| Formula | Symmetry | Case | Functional | Maximum PKA displacement at a recoil energy of 6.91 eV [angstrom] | Maximum PKA displacement at a recoil energy of 8.29 eV [angstrom] | Maximum PKA displacement at a recoil energy of 9.95 eV [angstrom] | Maximum PKA displacement at a recoil energy of 11.9 eV [angstrom] | Maximum PKA displacement at a recoil energy of 14.3 eV [angstrom] | Maximum PKA displacement at a recoil energy of 15.7 eV [angstrom] |
|---|---|---|---|---|---|---|---|---|---|
| GaSb | F-43m | recoiling Sb atom, bonded to 4 Ga, 144-atom cell at 0 K, kicked along [0.17 -1 0.01], 48° from pointing at a bonded neighbour, on a line that passes 1.8 Å from the Ga atom 4.8 Å ahead | r2SCAN molecular dynamics | 1.87 | 2.32 | 3.00 | 3.41 | 3.96 | 4.68 |